DFT results

With LAK on r2SCAN geometries, we obtain for an O atom (bonded to 1 In, 1 Ga and 1 Zn at 1.92 to 2.08 Å) in InGaZnO4 quenched into the amorphous state at 270 K ps⁻¹ (quenched, defect-free, sample ID 2) (remark: such values missed their lab check; a learned potential made the glass) an oxygen-17 quadrupolar coupling C_Q of -4.29 MHz.